Simulation summary

With r2SCAN+U+rVV10, we obtain for Bi₂CuCoO₆ (space group P2₁/c, no. 14) a density of 9.21 g/cm³.
With r2SCAN meta-GGA, we obtain for AgRuTaO5 (space group P3) a density of 7.81 g/cm³, an energy above competing phases of 80 meV/atom and a cohesive energy of 5.68 eV/atom.
With r2SCAN meta-GGA, we obtain for Cu₂IrO₄ (space group P2₁, no. 4) a density of 8.82 g/cm³, an energy above competing phases of 68 meV/atom, a cohesive energy of 4.53 eV/atom and a states at Fermi level of 0.21 per eV per atom.
Calculations on Cr2Si (space group Pmmn) with r2SCAN+rVV10 yield a density of 6.21 g/cm³, a cohesive energy of 4.26 eV/atom and a states at Fermi level of 0.592 per eV per atom.
With r2SCAN meta-GGA, we obtain for MnCoBe₄ (space group P6₃mc, no. 186) a density of 4.74 g/cm³, a cohesive energy of 4.16 eV/atom and a states at Fermi level of 0.219 per eV per atom.
Calculations on YGaMoO₆ (space group Pna2₁, no. 33) with r2SCAN+rVV10 yield a density of 5.74 g/cm³, an energy above competing phases of 17 meV/atom and a cohesive energy of 6.09 eV/atom.
Calculations on C2F4 (space group P21/c) with optB86b-vdW yield a density of 2.19 g/cm³ and an energy above competing phases of 392 meV/atom.
Calculations on SrZr₂VN₅ (space group P2₁/c, no. 14) with r2SCAN+rVV10 yield a density of 5.17 g/cm³, an energy above competing phases of -24 meV/atom and a cohesive energy of 6.39 eV/atom.